At the rev-vdW-DF2 level, Si3H8_ad on the CoSi(100) facet terminated by both Co and Si and already bearing PF3 at a surface density of 4.3 nm⁻² (1.17 nm² cell) shows a shortest interfacial Si–Co bond, adsorbate Si to surface Co of 2.41 Å, a shortest interfacial H–Co bond, adsorbate H to surface Co of 1.56 Å, a d_max(Si-H) within the adsorbate of 1.72 Å and a longest silicon-silicon bond length in the adsorbate of 2.37 Å.